| compound | space group | case | method | result |
|---|---|---|---|---|
| trigonal Cd₆Se₅Te | P3m1 | - | SevenNet-0 (machine-learned potential) | ΔEf -0.60 eV per atom |
| orthorhombic ordered Mg₀.₅Zn₀.₅F₂ | Cmmm | - | PBEsol | effective mass of electrons 0.50 m_e |
| tetragonal ordered Ta₂.₅Nb₀.₅Sb | P-4m2 | +2% biaxial strain in the (001) plane | PET-OMAD-S (machine-learned potential) | cell volume per atom 18.5 Å^3/atom |
| cubic BaTaO₃ | Pm-3m | - | rev-vdW-DF2 | cell volume per atom 13.8 Å^3/atom |